DFT results

Q: What does r2SCAN meta-GGA give for the (100) surface of Sc3Pd7 (space group C2/m) (21.1 Å film)?
A: The surface energy is 1.52 J/m2.